{"formula": "Cl_O defect in a-In-Ga-Zn-O with a cation ratio of In:Ga:Zn = 2:1:1", "case": "E_F = E_CBM, μ referenced to ½Cl2 and ½O2", "xc": "HISS", "remark": "a learned potential made the glass; not checked against measurements", "standard deviation of the formation energy over sites, charge state +1 [eV]": 0.54}
{"formula": "the reaction CH3CH(CH3)NCHCH3* → CH3CH(CH3)NCCH3* + H* on Al/Ni-terminated NiAl(110)", "xc": "rev-vdW-DF2", "remark": "not checked against measurements", "reaction energy relative to isolated adsorbed species, without coadsorbate interactions [eV]": -0.15}
{"formula": "rock salt AlN with compensating vacancies on 2.08% of the cation sites and compensating vacancies on 2.08% of the N sites", "case": "no applied stress or strain, modeled with an Al47N47 cell", "xc": "DFT (LDA)", "remark": "the same calculation in r2SCAN+rVV10 missed its lab check", "relative energy (wurtzite phase = 0) [meV per formula unit]": 141.3}
{"formula": "InGaZnO4 (amorphous)", "case": "reaction Ga-O + H2 → Ga-H + H-O of one molecule with one Ga-O bond, lowest located in a site search for this bond type", "xc": "PBE0-D3(BJ) on r2SCAN+rVV10 geometries", "remark": "the same calculation in r2SCAN+rVV10 missed its lab check on reaction energies; a learned potential made the glass; the search is unsure in glasses with a metal; reducing the cations instead may be far more favourable", "ΔE_rxn (vs. free molecule + empty glass, negative = favourable) [eV]": -0.27}
{"formula": "elementary step CF2O* + * → CF2* + O* on Cu(111)", "xc": "optB88-vdW//rev-vdW-DF2", "remark": "the same calculation in rev-vdW-DF2 missed its lab check", "E_TS − E_IS, with the adsorbed reactant as initial state [eV]": 1.50, "apparent activation barrier, referenced to the gas-phase reactant [eV]": 1.27}
{"formula": "overall reaction MoO2I2(g) + (3/2) HCHO(g) → Mo(s) + (3/2) CO2(g) + (1/2) H2O(g) + 2 HI(g)", "xc": "optB88-vdW//rev-vdW-DF2", "remark": "this method missed its lab check, putting depositions too far uphill", "reaction energy from total electronic energies [eV]": 0.32, "reaction free energy at 200 °C with each gas at 1 bar [eV]": -0.55, "reaction free energy at 300 °C with each gas at 1 bar [eV]": -0.71, "reaction free energy at 400 °C with each gas at 1 bar [eV]": -0.87}
{"formula": "the reaction MoO(NH)Cl2* + H* → MoO(NH)Cl* + HCl* on Mo/N-terminated β-Mo2N(001)", "xc": "RPBE//rev-vdW-DF2", "remark": "the program warned about an electronic state; only an estimate, as no saddle converged", "activation energy relative to the separately adsorbed reactants [eV]": 2.20}
{"formula": "aqueous cleavage of the In-O bond of In(OH)2(H2O)-OIn(OH)2(H2O) (a cluster model of In2O3) by oxalic acid", "case": "3 additional explicit water molecules, 1 M etchant, pathway in which the metal first binds the incoming group", "xc": "PBE0-D3(BJ)/SMD//B3LYP-D4", "remark": "this method missed its lab check; includes the metal's uptake of water; the metal may hold too few waters; forms with a further bridge, which can be much lower, were left out", "Gibbs free energy of the reactant complex relative to the separated reactants at 25 °C [kJ mol⁻¹]": -77.7, "relative Gibbs energy of TS1 (In-O formation, 25 °C, separated reactants taken as zero) [kJ mol⁻¹]": -45.4, "G_rel of the 1st intermediate (intact bond, new metal-bound group other than H2O, T = 25 °C, referenced to separated reactants) [kJ mol⁻¹]": -104.2, "G_rel(TS2) at 25 °C (In–O bond making, isolated reactants = 0) [kJ mol⁻¹]": -81.9, "G_rel of intermediate 2 after coordination of a new non-water ligand to the metal and before bond cleavage (25 °C, reference: separated reactants) [kJ mol⁻¹]": -131.7, "ΔG of the product complex vs. separated reactants (25 °C) [kJ mol⁻¹]": -94.3}
{"formula": "surface reaction C2H5_ads → CH3_ads + CH2_ads over Ru(10-15)", "xc": "r2SCAN+rVV10//rev-vdW-DF2", "remark": "not checked against measurements", "reaction energy relative to isolated adsorbed species, without coadsorbate interactions [eV]": -0.36}
{"formula": "bare monoclinic HfO2(001)", "case": "surface Hf atom (bonded to 6 O; 0.9 Å below the adsorbate-free surface's top heavy atom) beside reacted HBr (split into Br (on Hf) and H (on O)), coverage 0.95 per nm²", "xc": "r2SCAN on r2SCAN+rVV10 geometries", "remark": "the surface is metastable, as it has a lower form; other products may be lower", "Hf Bader charge (ground state) [e]": 2.65, "final-state Bader charge of Hf, including the core-hole charge [e]": 2.79}
{"formula": "amorphous indium zinc oxide with an atomic In:Zn ratio of 1:1", "case": "O atom (neighbours Zn at 1.97 Å (which has 4 O), In at 2.12 Å (6 O), In at 2.16 Å (6 O), Zn at 2.22 Å (5 O)), defect-free, melt-quenched sample 2, broadened by 1 eV, energy scale aligned to the experimental peak of ZnO", "xc": "LAK with a full core hole on r2SCAN geometries", "remark": "not checked against measurements; a learned potential made the glass", "oxygen K-edge photoabsorption cross section at peak 1 of 2 [Mb]": 1.26, "absolute height of the 2nd of 2 peaks in the oxygen K-edge absorption spectrum [Mb]": 0.74}
{"formula": "HfZrO4", "sg": "Pc", "case": "Pt_Hf, total magnetic moment 0 μB for q = -2 and 1 μB for q = -3, metastable configuration at q = -3", "xc": "DFT-r2SCAN", "remark": "one charge is never the lowest (negative U); from an extrapolated curve; such values missed their lab check", "lattice relaxation energy in charge state -3, starting from the relaxed structure of charge state -2 [eV]": 1.12, "HR factor, q = -3, starting at the q = -2 geometry": 27}
{"formula": "bare Ir(111)", "case": "C atom (in C2H6Ga; bonded to 3 H and Ga; one of 2 alike) of the adsorbed product of the step GaMe3 → GaMe2* + Me*, coverage 0.98 per nm²", "xc": "RPBE ΔSCF on r2SCAN+rVV10 geometries", "remark": "its lab check passed, but had no case like this; the product may have lower forms", "binding energy E_b of the carbon 1s level with respect to the Fermi energy after calibration to one experimental line [eV]": 282.76}
{"formula": "W(110)–amorphous Al2O3–W(110) junction with O added at an areal density of 6.2 nm⁻²", "case": "O atom (bonded to 1 Al at 1.74 Å and 3 W at 2.03 to 2.41 Å; 1.2 Å outside the electrode's outer plane) in a stack", "xc": "LAK ΔSCF on r2SCAN geometries", "remark": "atoms' shifts narrowly missed their lab check; one small model of the interface; the stack has a lower, rebuilt form; the shift's zero is unsure by a few tenths of an eV", "core-level shift (CLS) of O 1s from its mean binding energy in amorphous Al2O3 between 3 and 5.5 Å from the metal [eV]": -0.75}
{"formula": "gaseous ICN", "case": "name: cyanogen iodide", "xc": "PBE0-D3(BJ)//ωB97X-D3(BJ)", "ionisation energy (vertical) [eV]": 10.71, "AIE [eV]": 10.66}
{"formula": "the gas-phase dissociative ionization e⁻ + MeCH=NH → CH3CNH + H⁺ + 2 e⁻", "case": "parent molecule: ethanimine", "xc": "CCSD(T)//ωB97X-D3(BJ)", "thermochemical threshold E_th(0 K) [eV]": 17.66}